Calculated properties

Substitutional Hf in cubic diamond (carbon) (charge -1, spin 1/2, about D2d symmetry, nucleus: C with 3 C at 1.49 Å and 1 Hf at 1.92 Å, 1.92 Å from the atom with the most spin, mean of 4 alike) was studied in DD-PBE0 on HSE06 geometries, where its isotropic ¹³C hyperfine coupling constant equals -8.90 MHz, its ¹³C anisotropic hyperfine parameter b (A∥ = a + 2b) equals -0.45 MHz and its local spin population from Voronoi analysis equals 0.026 electrons.
Ru on Si's site in 4H-SiC [P63mc] (4H polytype, charge -1, spin 1/2, on the hexagonal site of Si, about Cs symmetry, nucleus: C with 3 Si at 1.83 Å and 1 Ru at 2.07 Å, 2.07 Å from the atom with the most spin) was studied in DFT-HSE06, where its isotropic ¹³C hyperfine coupling constant equals 16.2 MHz, its ¹³C anisotropic hyperfine parameter b (A∥ = a + 2b) equals 6.30 MHz, its local spin population from Voronoi analysis equals 0.073 electrons, its PAW-sphere s spin population of the atom equals 0.003 electrons and its p-orbital spin population in the atom's PAW sphere equals 0.028 electrons.